Calculated properties

| compound | space group | case | theory | remark | result |
|---|---|---|---|---|---|
| LuPdGa | Pnma | r2SCAN structure, axes b < a < c | LAK + Boltzmann transport with a constant relaxation time | the same calculation in r2SCAN missed its lab check on Hall coefficients for a constant mean free path; a component's sign depends on the scattering that is assumed; may not be converged; so anisotropic that a polycrystal's value can lie far from the mean | normal Hall coefficient at 295 K (low field along a, negative for n-type conduction) 2.52 ×10⁻¹⁰ m³/C; ordinary Hall coefficient for B ∥ b and ωcτ ≪ 1 at 295 K (RH < 0 for electrons) -0.016 ×10⁻¹⁰ m³/C; initial slope dρ_H/dB of the ordinary Hall resistivity at 295 K for B ∥ c (negative if electron-like) -0.294 ×10⁻¹⁰ m³/C; direction-averaged ordinary low-field Hall coefficient RH at 295 K (negative for electrons) 0.738 ×10⁻¹⁰ m³/C |
| A15 Mo3Al | Pm-3n | r2SCAN structure | r2SCAN + Boltzmann transport with a constant relaxation time | this method missed its lab check on Hall coefficients for a constant mean free path; the mean Hall coefficient's sign depends on the scattering that is assumed | low-field ordinary Hall constant at 295 K (positive if hole-like) -0.035 ×10⁻¹⁰ m³/C |
| IrTe2 | No. 164 | r2SCAN structure | r2SCAN + Boltzmann transport with a constant relaxation time | this method missed its lab check on Hall coefficients for a constant mean free path; without dispersion, so weakly bound layers or chains may lie too far apart; the mean Hall coefficient's sign depends on the scattering that is assumed | normal Hall coefficient at 295 K (low field along a, negative for n-type conduction) -0.263 ×10⁻¹⁰ m³/C; initial slope dρ_H/dB of the ordinary Hall resistivity at 295 K for B ∥ c (negative if electron-like) -0.113 ×10⁻¹⁰ m³/C; direction-averaged ordinary low-field Hall coefficient RH at 295 K (negative for electrons) -0.213 ×10⁻¹⁰ m³/C |
| MoSi2-type Ti2Zn | I4/mmm | r2SCAN structure | r2SCAN + Boltzmann transport with a constant relaxation time | this method missed its lab check on Hall coefficients for a constant mean free path | normal Hall coefficient at 295 K (low field along a, negative for n-type conduction) -0.915 ×10⁻¹⁰ m³/C; initial slope dρ_H/dB of the ordinary Hall resistivity at 295 K for B ∥ c (negative if electron-like) -0.875 ×10⁻¹⁰ m³/C; direction-averaged ordinary low-field Hall coefficient RH at 295 K (negative for electrons) -0.902 ×10⁻¹⁰ m³/C |
| SnNiLa | No. 62 | r2SCAN structure, axes b < c < a | r2SCAN+SOC + Boltzmann transport with a constant mean free path | the same calculation in r2SCAN missed its lab check | normal Hall coefficient at 295 K (low field along a, negative for n-type conduction) 5.03 ×10⁻¹⁰ m³/C; ordinary Hall coefficient for B ∥ b and ωcτ ≪ 1 at 295 K (RH < 0 for electrons) 3.89 ×10⁻¹⁰ m³/C; initial slope dρ_H/dB of the ordinary Hall resistivity at 295 K for B ∥ c (negative if electron-like) 0.165 ×10⁻¹⁰ m³/C; direction-averaged ordinary low-field Hall coefficient RH at 295 K (negative for electrons) 3.03 ×10⁻¹⁰ m³/C |
| GaAuHf | No. 187 | r2SCAN structure | LAK + Boltzmann transport with a constant relaxation time | the same calculation in r2SCAN missed its lab check on Hall coefficients for a constant mean free path; the mean Hall coefficient's sign depends on the scattering that is assumed | normal Hall coefficient at 295 K (low field along a, negative for n-type conduction) 22.2 ×10⁻¹⁰ m³/C; initial slope dρ_H/dB of the ordinary Hall resistivity at 295 K for B ∥ c (negative if electron-like) 48.9 ×10⁻¹⁰ m³/C; direction-averaged ordinary low-field Hall coefficient RH at 295 K (negative for electrons) 31.1 ×10⁻¹⁰ m³/C |
| SrCuP | P63/mmc | r2SCAN structure | r2SCAN + Boltzmann transport with a constant relaxation time | this method missed its lab check on Hall coefficients for a constant mean free path; its Fermi surface is small, so slight doping could change this greatly; it has a gap, or nearly one, in some functional, so may be no metal; the mean Hall coefficient's sign depends on the scattering that is assumed; so anisotropic that a polycrystal's value can lie far from the mean | normal Hall coefficient at 295 K (low field along a, negative for n-type conduction) 298 ×10⁻¹⁰ m³/C; initial slope dρ_H/dB of the ordinary Hall resistivity at 295 K for B ∥ c (negative if electron-like) 622 ×10⁻¹⁰ m³/C; direction-averaged ordinary low-field Hall coefficient RH at 295 K (negative for electrons) 406 ×10⁻¹⁰ m³/C |
| ullmannite-type PdSbSe | - | r2SCAN structure | PBEsol + Boltzmann transport with a constant mean free path | the same calculation in r2SCAN missed its lab check; the mean Hall coefficient's sign depends on the scattering that is assumed | low-field ordinary Hall constant at 295 K (positive if hole-like) 4.45 ×10⁻¹⁰ m³/C |
| Pd3SrO4 | No. 223 | r2SCAN structure | r2SCAN+SOC + Boltzmann transport with a constant mean free path | the same calculation in r2SCAN missed its lab check; it has a gap, or nearly one, in some functional, so may be no metal | low-field ordinary Hall constant at 295 K (positive if hole-like) -6.15 ×10⁻¹⁰ m³/C |
| B2 ZnLa | - | r2SCAN structure | HSE06 + Boltzmann transport with a constant mean free path | the same calculation in r2SCAN missed its lab check; the lattice has imaginary phonons at 295 K in one or more functionals | low-field ordinary Hall constant at 295 K (positive if hole-like) -1.33 ×10⁻¹⁰ m³/C |
| IrCa5 | No. 62 | r2SCAN structure, axes c < a < b | PBEsol + Boltzmann transport with a constant mean free path | the same calculation in r2SCAN missed its lab check | normal Hall coefficient at 295 K (low field along a, negative for n-type conduction) -7.32 ×10⁻¹⁰ m³/C; ordinary Hall coefficient for B ∥ b and ωcτ ≪ 1 at 295 K (RH < 0 for electrons) -5.73 ×10⁻¹⁰ m³/C; initial slope dρ_H/dB of the ordinary Hall resistivity at 295 K for B ∥ c (negative if electron-like) -6.16 ×10⁻¹⁰ m³/C; direction-averaged ordinary low-field Hall coefficient RH at 295 K (negative for electrons) -6.40 ×10⁻¹⁰ m³/C |
| Pt2Mo | No. 71 | r2SCAN structure, axes a < b < c | LAK + Boltzmann transport with a constant mean free path | the same calculation in r2SCAN missed its lab check; the lattice has imaginary phonons at 295 K in one or more functionals; so anisotropic that a polycrystal's value can lie far from the mean | normal Hall coefficient at 295 K (low field along a, negative for n-type conduction) 1.51 ×10⁻¹⁰ m³/C; ordinary Hall coefficient for B ∥ b and ωcτ ≪ 1 at 295 K (RH < 0 for electrons) 0.072 ×10⁻¹⁰ m³/C; initial slope dρ_H/dB of the ordinary Hall resistivity at 295 K for B ∥ c (negative if electron-like) 1.30 ×10⁻¹⁰ m³/C; direction-averaged ordinary low-field Hall coefficient RH at 295 K (negative for electrons) 0.961 ×10⁻¹⁰ m³/C |
| Ga5Rh3 | No. 2 | r2SCAN structure, axes a < b < c | HSE06 + Boltzmann transport with a constant relaxation time | the same calculation in r2SCAN missed its lab check on Hall coefficients for a constant mean free path; a component's sign depends on the scattering that is assumed | direction-averaged ordinary low-field Hall coefficient RH at 295 K (negative for electrons) 35.3 ×10⁻¹⁰ m³/C |
| CdMg | No. 51 | r2SCAN structure, axes b < a < c | PBEsol + Boltzmann transport with a constant relaxation time | the same calculation in r2SCAN missed its lab check on Hall coefficients for a constant mean free path | normal Hall coefficient at 295 K (low field along a, negative for n-type conduction) 0.829 ×10⁻¹⁰ m³/C; ordinary Hall coefficient for B ∥ b and ωcτ ≪ 1 at 295 K (RH < 0 for electrons) 0.390 ×10⁻¹⁰ m³/C; initial slope dρ_H/dB of the ordinary Hall resistivity at 295 K for B ∥ c (negative if electron-like) 1.54 ×10⁻¹⁰ m³/C; direction-averaged ordinary low-field Hall coefficient RH at 295 K (negative for electrons) 0.921 ×10⁻¹⁰ m³/C |
| Pd5HgAs | P4/mmm | r2SCAN structure | LAK + Boltzmann transport with a constant mean free path | the same calculation in r2SCAN missed its lab check; a component's sign depends on the scattering that is assumed | normal Hall coefficient at 295 K (low field along a, negative for n-type conduction) 2.28 ×10⁻¹⁰ m³/C; initial slope dρ_H/dB of the ordinary Hall resistivity at 295 K for B ∥ c (negative if electron-like) 1.70 ×10⁻¹⁰ m³/C; direction-averaged ordinary low-field Hall coefficient RH at 295 K (negative for electrons) 2.08 ×10⁻¹⁰ m³/C |
| Sn3Ti2 | No. 64 | r2SCAN structure, axes a < c < b | PBEsol + Boltzmann transport with a constant mean free path | the same calculation in r2SCAN missed its lab check; the mean Hall coefficient's sign depends on the scattering that is assumed; so anisotropic that a polycrystal's value can lie far from the mean | normal Hall coefficient at 295 K (low field along a, negative for n-type conduction) 10.0 ×10⁻¹⁰ m³/C; ordinary Hall coefficient for B ∥ b and ωcτ ≪ 1 at 295 K (RH < 0 for electrons) 3.62 ×10⁻¹⁰ m³/C; initial slope dρ_H/dB of the ordinary Hall resistivity at 295 K for B ∥ c (negative if electron-like) -3.79 ×10⁻¹⁰ m³/C; direction-averaged ordinary low-field Hall coefficient RH at 295 K (negative for electrons) 3.27 ×10⁻¹⁰ m³/C |
| InAuLa | No. 189 | r2SCAN structure | r2SCAN + Boltzmann transport with a constant mean free path | this method missed its lab check; so anisotropic that a polycrystal's value can lie far from the mean | normal Hall coefficient at 295 K (low field along a, negative for n-type conduction) 3.93 ×10⁻¹⁰ m³/C; initial slope dρ_H/dB of the ordinary Hall resistivity at 295 K for B ∥ c (negative if electron-like) 13.8 ×10⁻¹⁰ m³/C; direction-averaged ordinary low-field Hall coefficient RH at 295 K (negative for electrons) 7.21 ×10⁻¹⁰ m³/C |
| θ-Ga2Cu | No. 123 | r2SCAN structure | HSE06 + Boltzmann transport with a constant mean free path | the same calculation in r2SCAN missed its lab check; a component's sign depends on the scattering that is assumed | normal Hall coefficient at 295 K (low field along a, negative for n-type conduction) -0.494 ×10⁻¹⁰ m³/C; initial slope dρ_H/dB of the ordinary Hall resistivity at 295 K for B ∥ c (negative if electron-like) 0.674 ×10⁻¹⁰ m³/C; direction-averaged ordinary low-field Hall coefficient RH at 295 K (negative for electrons) -0.104 ×10⁻¹⁰ m³/C |
| NiWP2 | No. 194 | r2SCAN structure | r2SCAN + Boltzmann transport with a constant mean free path | this method missed its lab check; the bands' parts of the mean Hall coefficient nearly cancel, so unequal scattering could change even its sign | normal Hall coefficient at 295 K (low field along a, negative for n-type conduction) 0.826 ×10⁻¹⁰ m³/C; initial slope dρ_H/dB of the ordinary Hall resistivity at 295 K for B ∥ c (negative if electron-like) -10.6 ×10⁻¹⁰ m³/C; direction-averaged ordinary low-field Hall coefficient RH at 295 K (negative for electrons) -2.98 ×10⁻¹⁰ m³/C |
| Sc4NCl6 | No. 55 | r2SCAN structure, axes c < a < b | r2SCAN + Boltzmann transport with a constant relaxation time | this method missed its lab check on Hall coefficients for a constant mean free path; so anisotropic that a polycrystal's value can lie far from the mean; numerically unsure, as it hardly conducts in one direction | normal Hall coefficient at 295 K (low field along a, negative for n-type conduction) -32.1 ×10⁻¹⁰ m³/C; ordinary Hall coefficient for B ∥ b and ωcτ ≪ 1 at 295 K (RH < 0 for electrons) -32.0 ×10⁻¹⁰ m³/C; initial slope dρ_H/dB of the ordinary Hall resistivity at 295 K for B ∥ c (negative if electron-like) 91.0 ×10⁻¹⁰ m³/C; direction-averaged ordinary low-field Hall coefficient RH at 295 K (negative for electrons) 8.96 ×10⁻¹⁰ m³/C |
| BiY2O2 | No. 139 | r2SCAN structure | r2SCAN + Boltzmann transport with a constant mean free path | this method missed its lab check; may not be converged; so anisotropic that a polycrystal's value can lie far from the mean; numerically unsure, as it hardly conducts in one direction | normal Hall coefficient at 295 K (low field along a, negative for n-type conduction) -4.16 ×10⁻¹⁰ m³/C; initial slope dρ_H/dB of the ordinary Hall resistivity at 295 K for B ∥ c (negative if electron-like) 0.008 ×10⁻¹⁰ m³/C; direction-averaged ordinary low-field Hall coefficient RH at 295 K (negative for electrons) -2.77 ×10⁻¹⁰ m³/C |
| CdTi2 | No. 139 | r2SCAN structure | PBEsol + Boltzmann transport with a constant relaxation time | the same calculation in r2SCAN missed its lab check on Hall coefficients for a constant mean free path; a component's sign depends on the scattering that is assumed | normal Hall coefficient at 295 K (low field along a, negative for n-type conduction) 7.82 ×10⁻¹⁰ m³/C; initial slope dρ_H/dB of the ordinary Hall resistivity at 295 K for B ∥ c (negative if electron-like) 1.78 ×10⁻¹⁰ m³/C; direction-averaged ordinary low-field Hall coefficient RH at 295 K (negative for electrons) 5.81 ×10⁻¹⁰ m³/C |
| NiYC2 | No. 38 | r2SCAN structure, axes a < b < c | r2SCAN + Boltzmann transport with a constant relaxation time | this method missed its lab check on Hall coefficients for a constant mean free path; the lattice has imaginary phonons at 295 K in one or more functionals; a component's sign depends on the scattering that is assumed; so anisotropic that a polycrystal's value can lie far from the mean | normal Hall coefficient at 295 K (low field along a, negative for n-type conduction) 31.4 ×10⁻¹⁰ m³/C; ordinary Hall coefficient for B ∥ b and ωcτ ≪ 1 at 295 K (RH < 0 for electrons) 0.374 ×10⁻¹⁰ m³/C; initial slope dρ_H/dB of the ordinary Hall resistivity at 295 K for B ∥ c (negative if electron-like) 0.866 ×10⁻¹⁰ m³/C; direction-averaged ordinary low-field Hall coefficient RH at 295 K (negative for electrons) 10.9 ×10⁻¹⁰ m³/C |
| Al2Ca3Si2 | No. 71 | r2SCAN structure, axes a < b < c | PBEsol + Boltzmann transport with a constant relaxation time | the same calculation in r2SCAN missed its lab check on Hall coefficients for a constant mean free path; a component's sign depends on the scattering that is assumed; so anisotropic that a polycrystal's value can lie far from the mean | normal Hall coefficient at 295 K (low field along a, negative for n-type conduction) 3.25 ×10⁻¹⁰ m³/C; ordinary Hall coefficient for B ∥ b and ωcτ ≪ 1 at 295 K (RH < 0 for electrons) -1.82 ×10⁻¹⁰ m³/C; initial slope dρ_H/dB of the ordinary Hall resistivity at 295 K for B ∥ c (negative if electron-like) 4.85 ×10⁻¹⁰ m³/C; direction-averaged ordinary low-field Hall coefficient RH at 295 K (negative for electrons) 2.10 ×10⁻¹⁰ m³/C |
| Hg | No. 166 | r2SCAN structure | PBEsol + Boltzmann transport with a constant mean free path | the same calculation in r2SCAN missed its lab check; the lattice has imaginary phonons at 295 K in one or more functionals | normal Hall coefficient at 295 K (low field along a, negative for n-type conduction) -0.949 ×10⁻¹⁰ m³/C; initial slope dρ_H/dB of the ordinary Hall resistivity at 295 K for B ∥ c (negative if electron-like) -0.753 ×10⁻¹⁰ m³/C; direction-averaged ordinary low-field Hall coefficient RH at 295 K (negative for electrons) -0.884 ×10⁻¹⁰ m³/C |
| AuHf2 | No. 139 | r2SCAN structure | r2SCAN+SOC + Boltzmann transport with a constant mean free path | the same calculation in r2SCAN missed its lab check | normal Hall coefficient at 295 K (low field along a, negative for n-type conduction) 7.74 ×10⁻¹⁰ m³/C; initial slope dρ_H/dB of the ordinary Hall resistivity at 295 K for B ∥ c (negative if electron-like) 2.71 ×10⁻¹⁰ m³/C; direction-averaged ordinary low-field Hall coefficient RH at 295 K (negative for electrons) 6.06 ×10⁻¹⁰ m³/C |
| La2Pd2In | P4/mbm | r2SCAN structure | r2SCAN + Boltzmann transport with a constant relaxation time | this method missed its lab check on Hall coefficients for a constant mean free path; the mean Hall coefficient's sign depends on the scattering that is assumed | normal Hall coefficient at 295 K (low field along a, negative for n-type conduction) -1.40 ×10⁻¹⁰ m³/C; initial slope dρ_H/dB of the ordinary Hall resistivity at 295 K for B ∥ c (negative if electron-like) -1.07 ×10⁻¹⁰ m³/C; direction-averaged ordinary low-field Hall coefficient RH at 295 K (negative for electrons) -1.29 ×10⁻¹⁰ m³/C |
| InPt4La | No. 216 | r2SCAN structure | HSE06 + Boltzmann transport with a constant relaxation time | the same calculation in r2SCAN missed its lab check on Hall coefficients for a constant mean free path; the mean Hall coefficient's sign depends on the scattering that is assumed | low-field ordinary Hall constant at 295 K (positive if hole-like) 2.08 ×10⁻¹⁰ m³/C |
| Ir7Sc4Ge6 | No. 229 | r2SCAN structure | r2SCAN+SOC + Boltzmann transport with a constant relaxation time | the same calculation in r2SCAN missed its lab check on Hall coefficients for a constant mean free path | low-field ordinary Hall constant at 295 K (positive if hole-like) -2.22 ×10⁻¹⁰ m³/C |
| Sc5Pd4Si6 | Immm | r2SCAN structure, axes a < b < c | r2SCAN + Boltzmann transport with a constant mean free path | this method missed its lab check; the bands' parts of the mean Hall coefficient nearly cancel, so unequal scattering could change even its sign; so anisotropic that a polycrystal's value can lie far from the mean | normal Hall coefficient at 295 K (low field along a, negative for n-type conduction) -8.44 ×10⁻¹⁰ m³/C; ordinary Hall coefficient for B ∥ b and ωcτ ≪ 1 at 295 K (RH < 0 for electrons) 5.22 ×10⁻¹⁰ m³/C; initial slope dρ_H/dB of the ordinary Hall resistivity at 295 K for B ∥ c (negative if electron-like) 12.5 ×10⁻¹⁰ m³/C; direction-averaged ordinary low-field Hall coefficient RH at 295 K (negative for electrons) 3.08 ×10⁻¹⁰ m³/C |
| LiSrGe2 | Pnma | r2SCAN structure, axes b < a < c | HSE06 + Boltzmann transport with a constant mean free path | the same calculation in r2SCAN missed its lab check; a component's sign depends on the scattering that is assumed; so anisotropic that a polycrystal's value can lie far from the mean | normal Hall coefficient at 295 K (low field along a, negative for n-type conduction) -6.31 ×10⁻¹⁰ m³/C; ordinary Hall coefficient for B ∥ b and ωcτ ≪ 1 at 295 K (RH < 0 for electrons) -4.86 ×10⁻¹⁰ m³/C; initial slope dρ_H/dB of the ordinary Hall resistivity at 295 K for B ∥ c (negative if electron-like) -0.359 ×10⁻¹⁰ m³/C; direction-averaged ordinary low-field Hall coefficient RH at 295 K (negative for electrons) -3.84 ×10⁻¹⁰ m³/C |
| Ir3ScB4 | No. 176 | r2SCAN structure | PBEsol + Boltzmann transport with a constant mean free path | the same calculation in r2SCAN missed its lab check | normal Hall coefficient at 295 K (low field along a, negative for n-type conduction) 26.8 ×10⁻¹⁰ m³/C; initial slope dρ_H/dB of the ordinary Hall resistivity at 295 K for B ∥ c (negative if electron-like) 15.2 ×10⁻¹⁰ m³/C; direction-averaged ordinary low-field Hall coefficient RH at 295 K (negative for electrons) 22.9 ×10⁻¹⁰ m³/C |